First-principles data

When non-polar orthorhombic (Pbcn) HfO2 with Al on 6.25% of the cation sites and compensating vacancies on 1.56% of the O sites (clamped to the polar phase's (001) plane at -2% biaxial strain, in its own lowest orientation, one quasi-random Hf30Al2O63 cell) is calculated with DFT-PBEsol (remark: not checked against measurements), the energy relative to the polar orthorhombic Pca2_1 film is 18.6 meV per formula unit.